* V2CrC3 [P63/mmc]: DFT (PBE) mass density 5.93 g/cm^3, ΔE vs. competing phases 99 meV/atom, E_coh 6.69 eV/atom, Fermi-level density of states 0.28 per eV per atom